Calculated properties

## dmap adsorbed on Al/Ni-terminated NiAl(110), dmap: 1-dimethylamino-2-propoxide
optB88-vdW//rev-vdW-DF2 results
remark: the same calculation in rev-vdW-DF2 missed its lab check
formation energy relative to CH4(g), H2O(g), NH3(g) and H2(g): 2.74 eV

## Co(CH2CHCH)(CO)3 adsorbed on Co(0001)
optB88-vdW//rev-vdW-DF2 results
remark: the same calculation in rev-vdW-DF2 missed its lab check
E_form using solid Co and CH4, H2O and H2 gases as references: 6.50 eV